| crystal | symmetry | method | remark | result |
|---|---|---|---|---|
| hexagonal Ba2Sr3Ga5Sn | P-6m2 | DFT (r2SCAN) | - | states at the Fermi level per eV per atom of its element (Ba 5d) 0.14; states at the Fermi level per eV per atom of its element (Sr 4d) 0.17; states at the Fermi level per eV per atom of its element (Ga 4s) 0.017; states at the Fermi level per eV per atom of its element (Ga 4p) 0.20; states at the Fermi level per eV per atom of its element (Sn 5s) 0.004; states at the Fermi level per eV per atom of its element (Sn 5p) 0.24 |
| monoclinic Zr4Ta2Al3C3 | C2/c | DFT (r2SCAN) | - | states at Fermi level with spin-orbit coupling 0.30 per eV per atom; cohesive energy with spin-orbit coupling 6.65 eV/atom |
| rhombohedral Sc4Ni2RhIn | R-3m | DFT (r2SCAN) | metallic, and in good metals electrons carry most of the heat | bulk over shear modulus 2.43; longitudinal sound speed 5.22 km/s; transverse sound speed 2.69 km/s; mean sound speed 3.01 km/s; Debye temperature 344 K; minimum lattice thermal conductivity 0.87 W/(m K) |
| tetragonal ScRuAl | I4mm | DFT (r2SCAN) | - | elastic constant (C11) 261 GPa; elastic constant (C12) 83.3 GPa; elastic constant (C13) 94.8 GPa; elastic constant (C33) 172 GPa; elastic constant (C44) 87.1 GPa; elastic constant (C66) 93.1 GPa |
| Fe3Ni2Pd2 | Cmmm | DFT (r2SCAN) | - | net magnetic moment 1.63 μB/atom |
| trigonal CsRbNpBr6 | P-31c | r²SCAN+rVV10 | - | electron mass (along c) 31 m_e |
| orthorhombic CuNi2S4 | Cmmm | DFT (r2SCAN) | - | formation energy -0.41 eV/atom |
| orthorhombic Y3Mg2Pd2 | Cmmm | DFT (r2SCAN) | - | log moment slope with log volume 1.77; hydrostatic bulk modulus 57.4 GPa |
| monoclinic Zr4CS5 | C2/m | DFT (r2SCAN) | - | shear modulus 56.9 GPa; Young's modulus 138 GPa; Poisson ratio 0.22; density 4.58 g/cm³; hydrostatic bulk modulus 79.4 GPa; universal anisotropy index 0.47 |
| BaMn(PO4)2 | P-3 | r²SCAN+U | - | net magnetic moment 0.25 μB/atom |
| pyrite-type manganese ditelluride | - | r²SCAN+rVV10 | - | net magnetic moment 0.00 μB/atom |
| tetragonal TiNi9Ga2 | P4/mmm | DFT (r2SCAN) | - | interband ε2 (3 eV) 14; interband ε2 (5 eV) 7.2 |
| orthorhombic Pd8Ga2Te | Immm | DFT (r2SCAN) | - | nearest neighbours (Pd–Ga) 2.58 Å; nearest neighbours (Pd–Pd) 2.71 Å; nearest neighbours (Pd–Te) 2.75 Å |
| monoclinic thiophosphoryl fluoride | P21/c | r²SCAN+rVV10 | - | hole mass (at 2° from a) 4.1 m_e; hole mass (along b) 7.7 m_e; hole mass (at 2° from the normal to the ab plane) 50 m_e |
| MgPdPtZn | I-4m2 | DFT (r2SCAN) | - | plasma frequency 6.98 eV; rms Fermi velocity 11.8 ×10⁵ m/s; resistivity times mean free path 12.2 ×10⁻¹⁶ Ω m²; lowest plasma frequency 6.04 eV; highest plasma frequency 8.55 eV; resistivity times mean free path along best axis 7.98 ×10⁻¹⁶ Ω m² |
| monoclinic C12H19N3O4 | Pc | r²SCAN+rVV10 | - | electron density of states mass 9.2 m_e; effective density of conduction states at 300 K 7e+20 per cm³; distance to the next conduction band 0.00 eV; hole mass 5.6 m_e; hole density of states mass 6.9 m_e; effective density of valence states at 300 K 4.6e+20 per cm³ |